DFT results

Q: What does r2SCAN give for ScHf₄P₅ (R-3m)?
A: The electronic density of states at the Fermi level N(E_F) is 0.35 per eV per atom.

Task: estimate the r2SCAN result for Hf₆PtBi₂ (P-62m).
Answer: bare plasma frequency ω_pl 3.39 eV, rms band velocity at the Fermi level 4.41 ×10⁵ m/s, λ × ρ_0 19.1 ×10⁻¹⁶ Ω m², minimum plasma energy ħω_p 1.54 eV, maximum plasma energy ħω_p 5.46 eV and resistivity scaling figure of merit ρλ for the best axis 7.43 ×10⁻¹⁶ Ω m²